DFT results

- LaScGe (space group Pnma): r2SCAN meta-GGA formation energy -0.82 eV/atom
- K3VS4 (space group Cmc21): DFT (PBE) formation energy -1.17 eV/atom
- CoFeAlO4 (space group Imma): r2SCAN+U formation energy -2.20 eV/atom
- LaRhTe (space group Pnma): r2SCAN meta-GGA formation energy -1.29 eV/atom
- HoVO3 (space group Pnma): r2SCAN+U formation energy -3.33 eV/atom
- rubidium calcium trifluoride (RbCaF3) (space group Pm-3m): r2SCAN meta-GGA formation energy -3.72 eV/atom
- TaVO5 (space group P4/n): r2SCAN meta-GGA formation energy -2.81 eV/atom
- BiI3 (space group P-31m): r2SCAN+rVV10 formation energy -0.51 eV/atom [lab value: BiI3 (R-3): formation enthalpy = -150.6 kJ/mol (298 K)]
- MnFe3B4 (space group Pm): DFT (PBE) formation energy -0.41 eV/atom
- Ni2FeCr3O8 (space group R3m): r2SCAN+U formation energy -1.93 eV/atom
- CaSnF6 (space group R-3): r2SCAN+rVV10 formation energy -3.35 eV/atom
- BaCoS2 (space group P2_1/m): r2SCAN+rVV10 formation energy -1.44 eV/atom
- NaCaSb (space group Pnma): r2SCAN meta-GGA formation energy -0.96 eV/atom
- TlNi2S2 (space group I4/mmm): r2SCAN meta-GGA formation energy -0.39 eV/atom
- CeGdAs (space group I4/mmm): r2SCAN meta-GGA formation energy -1.17 eV/atom
- disulphur dinitride (S2N2) (space group P2_1/c): r2SCAN+D4 formation energy 0.70 eV/atom [lab value: formation enthalpy = 460 kJ/mol for S4N4, or 0.596 eV/atom (monoclinic, 298 K)]